Simulation summary

transition-state theory on r2SCAN-D4//PBE0-D3(BJ) run on the gas-phase reaction Ga(NMe2)3 + H2S → Ga(NMe2)2(SH) + HNMe2 (remark: not checked against measurements; the reactants first form a complex; the barrier from the reactants' complex may be much higher) finished: lg(k′/s⁻¹) at 200 °C and 100 Pa coreactant partial pressure, pseudo-first-order = 4.0, lg(k′/s⁻¹) at 300 °C and 100 Pa coreactant partial pressure, pseudo-first-order = 3.7, lg(k′/s⁻¹) at 400 °C and 100 Pa coreactant partial pressure, pseudo-first-order = 3.5
ωB97M-V without VV10//ωB97X-D3(BJ) run on gaseous ScH2, name: scandium dihydride (remark: not checked against measurements) finished: mean static electronic polarizability volume α′ = 13.4 Å³
PBEsol on rescaled r2SCAN geometries run on NiAl (Pm-3m), free-standing 1.82 nm thick (110) film, 9 atomic layers, 300 K, current along [001] (remark: not checked against measurements) finished: Sharvin conductance per width G_Sh/W at a Fermi-level offset of -0.2 eV = 23.6 G₀/nm, Sharvin conductance per width G_Sh/W at a Fermi-level offset of -0.1 eV = 23.3 G₀/nm, Sharvin conductance per width G_Sh/W at a Fermi-level offset of +0.1 eV = 22.3 G₀/nm, Sharvin conductance per width G_Sh/W at a Fermi-level offset of +0.2 eV = 21.7 G₀/nm
PBEsol run on 3C-SiC (F-43m), O on C's site, charge +2 finished: O-Si bond length (4 nearest Si atoms) = 2.00 Å, O–Si bond-stretching force constant (4 nearest Si neighbours) = -1.6 eV/Å²
HSE06 on r2SCAN geometries run on Si2N2O, recoiling O atom, sinoite structure, axes c < b < a, bonded to 2 Si, 200-atom cell at 0 K, kicked along [-0.25 0.08 -1], 75° from pointing at a bonded neighbour, on a line that passes 0.5 Å from the Si atom 4.8 Å ahead, one trajectory after a recoil of 10.9 eV (remark: not checked against measurements) finished: trajectory maximum of E_pot − E_pot(perfect crystal) = 9.33 eV
rev-vdW-DF2 run on hydroxylated (-111) surface of monoclinic HfO2 with 2.3 terminal OH/nm² and 2.3 bridging OH/nm², band of the O-H stretch of hydrogen-bonded OH bonded to two Hf (the higher in wavenumber of 2 such; one mode per cell) at the reacting site before the step (O)2HfCl2* + H2O → (O)2HfCl(OH)* + HCl (earlier: HfCl4 binds at O-H and loses Cl as HCl, then the grafted group loses Cl as HCl to another O-H), 1.3 nm² cell finished: mean length of the bonds involved in the stretch = 0.993 Å
harmonic transition-state theory on rev-vdW-DF2 run on surface reaction Ta(CH3O)(NH3)(ads) → Ta(CH3OH)(NH2)(ads) on N-terminated ε-TaN(10-11) (remark: this method missed its lab check on barriers) finished: log10 k_fwd (s⁻¹) at 200 °C = 1.1, log10 k_fwd (s⁻¹) at 300 °C = 3.0, log10 k_fwd (s⁻¹) at 400 °C = 4.3, log10 of the reverse rate constant in s⁻¹ at 300 °C = 8.6
PBE0-D3(BJ)//ωB97X-D3(BJ) run on the gas-phase dissociative electron attachment e⁻ + PH2(OEt) → PH(OEt) + H⁻ (remark: not checked against measurements) finished: 0 K thermochemical threshold energy = 2.58 eV
DD-r2SCAN run on beta-silicon nitride, titanium substituting for silicon (Ti_Si), net spin 0 μB at charge 0 and 1 μB at charge -1 finished: (0/-1) CTL above the VBM = 4.00 eV, (0/-1) CTL below the CBM = 2.95 eV
one-shot HSE06 on r2SCAN+rVV10 orbitals and geometries run on a free-standing (111) film of 4 cation layers cut from cubic (Fm-3m) ZrO2, bare, held to its symmetry (remark: this method missed its lab check; keeps its phase only while its symmetry is held; the k-mesh can miss a band edge) finished: ionisation energy I from bulk E_v (mean of top and bottom faces) = 7.86 eV
r2SCAN run on TiSi2 (Fddd), C54 structure, axes b < a < c, in tension along [001], other stresses relaxed (remark: not checked against measurements; approximate; only a few wavevectors were tested) finished: σ_true at first loss of stability (elastic instability) = 23.2 GPa, nominal tensile strain at the onset of instability = 8.4 %
optB88-vdW on rev-vdW-DF2 geometries run on clean Mo(110), ordered monolayer of the carboxylic acid C5H10O2 (R-COOH → RCOO* + ½ H2, R = butyl) (remark: this kind of calculation missed its lab check; at one density or more, a carboxylate has bent over, and binds through its carbon too) finished: most stable coverage by energy per molecule (among 3.58, 4.09 and 4.77) = 3.58 molecules/nm²
PBEsol ΔSCF on r2SCAN+rVV10 geometries run on clean Ir(111), surface Ir atom (bonded to 9 Ir, and to B of the adsorbate; 0.1 Å above the adsorbate-free surface's top heavy atom) beside reacted BH3 (split into BH (on Ir) and 2 × H (on Ir)), coverage 0.98 per nm² (remark: its lab check passed, but had no case like this; other products may be lower) finished: Ir 4f7/2 core-level binding energy (CLBE, Fermi-level reference, aligned to one measured peak) = 60.40 eV, Ir 4f7/2 binding energy shift relative to the substrate peak = -0.41 eV
LAK on r2SCAN geometries run on amorphous multicomponent oxide with In, Ga and Zn cations in a mole ratio of 4:2:3, Ga atom (bonded to 5 O at 1.89 to 2.03 Å), defect-free, quenched sample 4 (remark: such values missed their lab check; a learned potential made the glass) finished: NQCC C_Q for Ga-71 = 13.2 MHz
HSE06 run on ferroelectric lithium tantalate, ruthenium substituting for lithium (Ru_Li), with the pure elements as reservoirs (remark: a hybrid suits this metal reservoir poorly; not checked against measurements) finished: defect formation enthalpy with the Fermi energy at midgap = 2.87 eV, favoured charge state with the Fermi energy at the middle of the band gap = 2 e, formation energy at the VBM for charge state +4 = -6.89 eV, formation energy at the VBM for charge state +3 = -5.10 eV, formation energy at the VBM for charge state +2 = -2.62 eV, formation energy at the VBM for charge state +1 = 0.43 eV
PBEsol (partly with r2SCAN force constants) + T-matrix and Boltzmann transport run on 2H-aluminum nitride, boron substituting for nitrogen (B_N), charge +4, B relaxed off the site, like an interstitial beside a vacancy, no free-carrier scattering, 1e20 defects/cm³ (remark: the same calculation in r2SCAN missed its lab check on dopants that give free carriers) finished: average mass-only phonon-defect scattering rate at 2 THz = 0.0018 ns⁻¹, average mass-only phonon-defect scattering rate at 3 THz = 0.0089 ns⁻¹, average mass-only phonon-defect scattering rate at 4 THz = 0.028 ns⁻¹, average mass-only phonon-defect scattering rate at 6 THz = 0.16 ns⁻¹, average mass-only phonon-defect scattering rate at 8 THz = 0.62 ns⁻¹, average mass-only phonon-defect scattering rate at 12 THz = 0.40 ns⁻¹
r2SCAN run on cubic titanium nitride (Fm-3m), bound Ar–vacancy pair, with the vacancy on the N site,, Ar next to 6 Ti and 12 N finished: QTAIM atomic charge q(Ar) = -0.23 e, QTAIM atomic basin volume of Ar = 14.0 Å³
ωB97M(2)//PBE0-D3(BJ) run on gas-phase reaction S(OH) → S + OH (remark: not checked against measurements) finished: enthalpy of bond dissociation at 298 K = 321.5 kJ mol⁻¹
transition-state theory on ωB97M-V//r2SCAN+rVV10 run on dried amorphous SiO2, with strained, exposed Si and 1.4 free OH per nm², tricarbonyl(trimethylenemethane)ruthenium adsorbed, 1.45 nm² cell (remark: not checked against measurements; one patch of a glass that a learned potential made; the slab has a lower form) finished: Arrhenius E_des for intact molecular desorption at 250 °C = 0.63 eV, log10 of the rate constant for non-dissociative desorption in s⁻¹ at 150 °C = 10.1, log10 of the rate constant for non-dissociative desorption in s⁻¹ at 250 °C = 11.5, log10 of the rate constant for non-dissociative desorption in s⁻¹ at 350 °C = 12.5, log10 of the rate constant for non-dissociative desorption in s⁻¹ at 450 °C = 13.2
r2SCAN run on zircon-type hafnium silicate, silicon vacancy defect (Vac_Si), net spin 1 μB at charge -3 and 0 μB at charge -4, in a metastable form at charge -4 (remark: one charge is never the lowest (negative U); other motions may carry the capture; the carrier moves to other atoms on the way, and a lower barrier may exist; such barriers missed their lab check, and real ones can be far lower) finished: hole capture barrier from Marcus theory (initial charge state -4) = 0.19 eV
PBEsol + Landauer transport run on substitutional Ti (Ni site) at the (110) twin boundary of NiSi in the MnP structure, 1.47 solute atoms per nm² (remark: the same calculation in r2SCAN missed its lab check on pure metals' clean boundaries; may not be converged) finished: change in specific resistance relative to the clean grain boundary = 0.48 fΩ m², Sharvin-corrected specific resistance = 1.62 fΩ m², mean electron reflection probability = 50.1 %, areal Landauer conductance = 0.3082 ×10¹⁵ S/m²
harmonic transition-state theory on rev-vdW-DF2 run on splitting of SiI3CH3* into CH3* and SiI3* on the tetragonal MoSi2(112) surface with silicon as the outermost layer (remark: this method missed its lab check on barriers; the surface itself rearranges; only an estimate, as no saddle converged; further bonds break past the saddle) finished: log10 k_fwd (s⁻¹) at 200 °C = 10.9, log10 k_fwd (s⁻¹) at 300 °C = 11.3, log10 k_fwd (s⁻¹) at 400 °C = 11.6, log10 k_b (s⁻¹ per site, unit coverages) at 300 °C = 0.4, common logarithm of the reaction probability per molecule striking the surface from the gas at 300 °C = -0.1
r2SCAN+rVV10 run on initially bare Si(100), with buckled dimers (p(2×2)), after adsorbing 6.8 Br per nm², reaction Br(g) → Br(surface), 1.18 nm² cell (remark: this method missed its lab check on metals) finished: mean energy of reaction for building up this coverage from zero = -3.63 eV
ωB97M-V//ωB97X-D3(BJ) run on gas-phase dissociation InH2(NHtBu) → InH2 + NHtBu (remark: not checked against measurements) finished: BDE at 0 K = 3.03 eV